Computed values

According to DFT (r2SCAN), Hf7TiIr4 (space group Imma) (middle dopant–dopant configuration) has a density of states within about 0.4 eV of the Fermi level of 0.850 states/eV per atom. At the DFT (PBEsol) level, neutral interstitial N (N_i) in Sc6ZrS8 (space group Fm-3m) (30-atom supercell) shows a density of states within about 0.4 eV of the Fermi level of 0.415 states/eV per atom. According to MVS, substitutional Mg on the Nb site (MgNb) in 2H-niobium diselenide (1-in-8 replacement) has a density of states within about 0.4 eV of the Fermi level of 0.571 states/eV per atom. At the hybrid DFT (HSE06) level, Sn5Ge9Si2 (space group Cm) shows a density of states within about 0.4 eV of the Fermi level of 0.050 states/eV per atom. At the HSE12s level, Ta3B2 (space group P4/mbm) shows a density of states within about 0.4 eV of the Fermi level of 0.228 states/eV per atom. According to r²SCAN+rVV10, a neutral Ti-on-Ni antisite defect (TiNi) (site 4 of 4) in Ti5Ni5Ge6 (space group Pm) (32-atom supercell) has a density of states within about 0.4 eV of the Fermi level of 0.685 states/eV per atom. At the WC level, TiCo2Pt (space group P4/mmm) shows a density of states within about 0.4 eV of the Fermi level of 1.052 states/eV per atom. At the r²SCAN+SOC level, a neutral Se-on-Pb antisite defect (SePb) in La5Pb3Se (space group P63/mcm) (36-atom supercell) shows a density of states within about 0.4 eV of the Fermi level of 0.733 states/eV per atom. At the DFT (LDA) level, C40 TaGe2 (space group P6422) shows a density of states within about 0.4 eV of the Fermi level of 0.317 states/eV per atom. At the mBEEF level, Y2Cu2Se (space group P-6m2) shows a density of states within about 0.4 eV of the Fermi level of 0.582 states/eV per atom. According to hybrid DFT (HSE06), a neutral Ru-on-La antisite defect (RuLa) in SrLaRu2Ge2 (space group P4mm) (24-atom supercell) has a density of states within about 0.4 eV of the Fermi level of 0.515 states/eV per atom. At the HSE12 level, a neutral Ga-site vacancy (VGa) (8-fold site) in CaIrGa3 (space group I4mm) (25-atom supercell) shows a density of states within about 0.4 eV of the Fermi level of 0.355 states/eV per atom.